Computed values

With DFT (r2SCAN), we obtain for the (0 0 1) surface of Ta₃Ga₂N (tantalum gallium nitride) (P4₁32) (5.2 Å thick layer) a ⟨dNN⟩ of 2.260 Å, a distance between the top and bottom atomic planes of the slab of 4.414 Å and a shortest nearest-neighbor distance of 1.971 Å. With DFT (r2SCAN), we obtain for the (110) surface of La3Ag4Sn2Ge2 (C2/m) (12.9 Å film) a ⟨dNN⟩ of 2.823 Å, a distance between the top and bottom atomic planes of the slab of 11.34 Å and a shortest nearest-neighbor distance of 2.565 Å. Calculations on a (001) surface slab of Co₂Ag₂Cu intermetallic (roughly 11 angstroms thick, using the ordered phase's crystallographic axes, outermost silver atoms replaced by indium) with DFT (PBEsol) yield a ⟨dNN⟩ of 2.490 Å, a thickness excluding van der Waals radii of 10.13 Å and a minimum distance d_min from a substitution site to any atom in the rest of the slab of 2.715 Å. With DFT (r2SCAN), we obtain for the (112̄0) surface of Sr₃Ca₅ intermetallic (R3̄m) (10.0 Å thick layer) a ⟨dNN⟩ of 3.931 Å, a distance between the top and bottom atomic planes of the slab of 8.839 Å and a shortest nearest-neighbor distance of 3.780 Å. Calculations on the (1 1 0) surface of TiNbSi₄ (titanium niobium silicide) (F222) (8.3 Å thick layer) with DFT (PBEsol) yield a ⟨dNN⟩ of 2.494 Å, a distance between the top and bottom atomic planes of the slab of 7.441 Å and a shortest nearest-neighbor distance of 2.428 Å. Calculations on Pd₈SbSe₂ (1 0 0) (C2/m) (7.0 Å thick layer) with DFT (r2SCAN) yield a ⟨dNN⟩ of 2.596 Å, a distance between the top and bottom atomic planes of the slab of 5.410 Å and a shortest nearest-neighbor distance of 2.466 Å. Calculations on the (1 1 0) surface of Au₂Ag₁₂In₅ intermetallic (C2/m) (13.3 Å thick layer) with DFT (PBEsol) yield a ⟨dNN⟩ of 2.752 Å, a distance between the top and bottom atomic planes of the slab of 12.25 Å and a shortest nearest-neighbor distance of 2.637 Å. With DFT (r2SCAN), we obtain for the (101̄0) surface of Mg₂RuGa intermetallic (P6₃/mmc) (3.7 Å thick layer) a ⟨dNN⟩ of 2.474 Å, a distance between the top and bottom atomic planes of the slab of 2.839 Å and a shortest nearest-neighbor distance of 2.333 Å. With DFT (PBEsol), we obtain for the (010) surface of IrSnTe4 (C2/m) (8.2 Å film) a ⟨dNN⟩ of 2.635 Å, a distance between the top and bottom atomic planes of the slab of 6.220 Å and a shortest nearest-neighbor distance of 2.522 Å. Calculations on the (110) surface of HfSiO4 (I41/amd) (7.0 Å film) with DFT (r2SCAN) yield a ⟨dNN⟩ of 1.715 Å, a distance between the top and bottom atomic planes of the slab of 6.506 Å and a shortest nearest-neighbor distance of 1.623 Å. With DFT (r2SCAN), we obtain for the (0 1 0) surface of Y₆RuRh₅ intermetallic (Cmmm) (7.2 Å thick layer) a ⟨dNN⟩ of 2.882 Å, a distance between the top and bottom atomic planes of the slab of 4.886 Å and a shortest nearest-neighbor distance of 2.802 Å. Calculations on the (0 1 0) surface of CaY₂Te₃ (calcium yttrium telluride) (Immm) (6.1 Å thick layer) with DFT (r2SCAN) yield a ⟨dNN⟩ of 3.084 Å, a distance between the top and bottom atomic planes of the slab of 3.797 Å and a shortest nearest-neighbor distance of 3.064 Å. Calculations on the (100) surface of CaIrPtSi2 (P4/nmm) (8.2 Å film) with DFT (r2SCAN) yield a ⟨dNN⟩ of 2.525 Å, a distance between the top and bottom atomic planes of the slab of 6.276 Å and a shortest nearest-neighbor distance of 2.340 Å. With DFT (r2SCAN), we obtain for the (001) surface of Mn3P (Cmcm) (3.4 Å film) (remark: not the ground state) a ⟨dNN⟩ of 2.405 Å, a distance between the top and bottom atomic planes of the slab of 2.006 Å and a shortest nearest-neighbor distance of 2.349 Å. With r²SCAN+D3(BJ), we obtain for a nanosheet of Mo₄ReS₉Te (Cm) (2L) a ⟨dNN⟩ of 2.412 Å, a thickness excluding van der Waals radii of 9.915 Å and an average spacing between adjacent layers of 6.365 Å. With DFT (r2SCAN), we obtain for the (112̄0) surface of SrLaCu₂Sb₂ (strontium lanthanum copper antimonide) (P3̄m1) (4.4 Å thick layer) a ⟨dNN⟩ of 2.701 Å, a distance between the top and bottom atomic planes of the slab of 2.548 Å and a shortest nearest-neighbor distance of 2.530 Å. With DFT (PBEsol), we obtain for rocksalt SnTe (112̄0) (Fm3̄m) (17.8 Å thick layer) a ⟨dNN⟩ of 3.006 Å, a distance between the top and bottom atomic planes of the slab of 15.67 Å and a shortest nearest-neighbor distance of 2.977 Å. With DFT (r2SCAN), we obtain for the (110) surface of In2Ge (Fm-3m) (11.9 Å film) a ⟨dNN⟩ of 2.892 Å, a distance between the top and bottom atomic planes of the slab of 9.845 Å and a shortest nearest-neighbor distance of 2.820 Å. With r²SCAN+rVV10, we obtain for a nanosheet of InSbGeTe₄ (R3m) (1 monolayer) a ⟨dNN⟩ of 2.944 Å, a thickness excluding van der Waals radii of 10.57 Å and a unit-cell edge length a of 4.245 Å. With DFT (r2SCAN), we obtain for ζ-Fe2N-type CV₂ (1 1 0) (7.1 Å thick layer) a ⟨dNN⟩ of 1.946 Å, a distance between the top and bottom atomic planes of the slab of 5.847 Å and a shortest nearest-neighbor distance of 1.892 Å. With DFT (r2SCAN), we obtain for the (1 0 1) surface of TiRh₅Ga₄ intermetallic (P4/mmm) (11.5 Å thick layer) a ⟨dNN⟩ of 2.529 Å, a distance between the top and bottom atomic planes of the slab of 10.85 Å and a shortest nearest-neighbor distance of 2.425 Å. With DFT (r2SCAN), we obtain for the (0001) surface of IrAl3 (P63/mmc) (3.9 Å film) a ⟨dNN⟩ of 2.482 Å, a distance between the top and bottom atomic planes of the slab of 2.498 Å and a shortest nearest-neighbor distance of 2.465 Å. With DFT (r2SCAN), we obtain for the (101̄0) surface of Ti₅Ni₇ intermetallic (P3̄m1) (12.4 Å thick layer) a ⟨dNN⟩ of 2.426 Å, a distance between the top and bottom atomic planes of the slab of 11.21 Å and a shortest nearest-neighbor distance of 2.244 Å. Calculations on the (112̄0) surface of BaAgBi intermetallic (P6̄m2) (12.2 Å thick layer) with DFT (r2SCAN) yield a ⟨dNN⟩ of 3.029 Å, a distance between the top and bottom atomic planes of the slab of 10.19 Å and a shortest nearest-neighbor distance of 2.750 Å.